DFT results

Calculations on tetragonal palladium indium sulfide (PdIn₂S₄) (I4/m) (start: r²SCAN) with G₀W₀@r²SCAN yield a smallest direct energy gap from single-shot GW with r²SCAN orbitals and eigenvalues of 3.05 eV and an Eg,dir − Eg (G0W0 on r2SCAN) of 0.08 eV. Calculations on NaCu2InI6 (Pm) with r²SCAN+rVV10 yield a total magnetic moment per atom of 0.00 μ_B/atom. Calculations on monoclinic cadmium molybdenum bromide (CdMoBr₆) (C2) with r²SCAN+rVV10 yield a density of 4.81 g/cm^3, a decomposition energy (negative if stable) of 18 meV per atom and a cohesive energy Ec of 2.81 eV per atom. Experiment gives Mn3O4 (I41/amd) a saturation moment per atom of 0.264 μB (body-centred tetragonal, 0 K). Calculations on Mn3O4 (I41/amd) with hybrid DFT (HSE06) yield a total magnetic moment per atom of 0.00 μ_B/atom. With DFT (r2SCAN), we obtain for tetragonal lithium copper hafnium oxide (Li₂CuHfO₄) (I4̄m2) a theoretical bandgap energy of 0.60 eV. Calculations on orthorhombic HfCl₃ (hafnium(III) chloride) (Pmmn) with hybrid DFT (HSE06) yield a theoretical smallest direct band-gap energy Eg,dir of 0.85 eV. Calculations on rhombohedral Ba₂PBr (R3̄m) with DD-RSH-CAM with spin-orbit coupling yield a theoretical DD-RSH-CAM Eg(min. direct) − Eg(fundamental) of 0.00 eV. Calculations on monoclinic XeF₄ (xenon(IV) fluoride) (P2₁/c) with r²SCAN+D4 yield an atomic volume of 16.3 Å3/atom.